tetragonal Zr-Au-In compound Zr2Au2In in P4/mbm, tetragonal was studied in r²SCAN, where its average partial charge on zirconium by Bader partitioning equals 1.70 e, its average partial charge on gold by Bader partitioning equals -1.66 e and its average partial charge on indium by Bader partitioning equals -0.08 e.

Within r²SCAN, trigonal Mn2Rh3Sb (manganese rhodium antimonide) in P-3m1, trigonal is found to have a G of 78.8 GPa, a Young's modulus of 207 GPa, a Poisson's coefficient ν of 0.31, a crystal density of 9.98 g/cm³, an inverse volume compressibility of 187 GPa and a universal anisotropy of 0.70.